r2SCAN+rVV10 predicts that a surface Ga atom (bonded to 5 O, and to O of the adsorbate; 1.7 Å below the adsorbate-free surface's top heavy atom) beside the adsorbed product of the step O-H* + AlMe2(OiPr) → O-AlMe(OiPr)* + CH4 on hydroxylated β-Ga2O3(010), with 5.8 terminal OH and 5.8 bridging OH per nm² (coverage 0.73 per nm²) (remark: the product may have lower forms) has a length of the shortest gallium–oxygen bond of 1.92 Å, a longest Ga–O bond length of 2.06 Å and a substrate–adsorbate bond distance d(Ga–O) of 2.14 Å.